Simulation summary

formula	space group	method	vibrational free energy (50 K) [meV/atom]	vibrational free energy (100 K) [meV/atom]	vibrational free energy (200 K) [meV/atom]	vibrational free energy (298 K) [meV/atom]	vibrational free energy (600 K) [meV/atom]	vibrational free energy (1000 K) [meV/atom]
Bi3Mn4O12(NO3)	P312	r²SCAN+U+rVV10	76	74	64	47	-39	-206
Péligot's salt (KCrO3Cl)	-	r2SCAN	59	55	36	9	-110	-324
Cs2NaCoF6	C2/m	r²SCAN+U	38	34	16	-12	-139	-367
calcium magnesium diphosphate (CaMgP2O7)	P-1	r2SCAN	92	91	84	71	0.0	-146
γ-C2S	Pnma	r2SCAN	77	76	69	55	-22	-179
CsCu2ICl2	P2_1/m	r²SCAN+rVV10	18	10	-22	-64	-240	-533
Sr3FeRhO6	R-3c	r²SCAN+U	56	54	43	25	-71	-255
PtSi3As2	P1	r2SCAN	48	45	33	12	-94	-291
CaAuIn2	Cmcm	r2SCAN	19	12	-16	-56	-222	-503
Tl3AsS3	R3m	r²SCAN+rVV10	20	11	-22	-66	-244	-539
NaScP2S6	Fdd2	r2SCAN	48	45	30	6	-107	-314
Sb2Te2S	R-3m	r²SCAN+rVV10	18	10	-19	-61	-232	-519
Ba3CoNb2O9	P-3m1	r²SCAN+U	56	53	42	22	-78	-268
stillwellite-type barium borophosphate	-	r2SCAN	98	96	88	74	1	-145
stannite-type CZGS	-	r2SCAN	39	36	19	-7	-128	-348
hcp aluminium	-	r2SCAN	41	40	27	5	-104	-308
CuCoFeF6	P4_2nm	r²SCAN+U	47	45	33	11	-94	-292
PrSbO4	P2_1/c	r2SCAN	66	64	55	38	-50	-221
Zn3P2S8	P-4n2	r2SCAN	47	44	29	6	-107	-314
La3Ir	Pnma	r2SCAN	12	1	-36	-85	-279	-598
Sc3NiSi3	C2/m	r2SCAN	45	44	33	12	-92	-288
silver gallium germanium sulfide (AgGaGeS4)	I-4	r2SCAN	39	35	16	-11	-138	-365
Zr2CuGe4	Cmcm	r2SCAN	31	28	11	-18	-147	-379
Gd2Pd2O5	P4_2/m	r2SCAN	58	56	45	26	-70	-254
Ba2MnSe3	Pnma	r²SCAN+rVV10	21	15	-11	-49	-210	-482
CuCoF7	Imma	r²SCAN+U	57	55	44	25	-72	-258
Na2Cd(SO4)2·4H2O	P2_1/c	r2SCAN	156	154	146	131	61	-77
GeSiTe3	P-31m	r²SCAN+rVV10	25	19	-8	-45	-203	-472
YMnTe3	P2_1/m	r²SCAN+rVV10	19	12	-15	-55	-221	-500
NiCo(TeO3)2	C2	r²SCAN+U	61	59	47	27	-71	-257
YNi2	Fd-3m	r2SCAN	29	26	7	-22	-156	-394
CaPt3O6	Cmmm	r2SCAN	72	71	62	47	-33	-195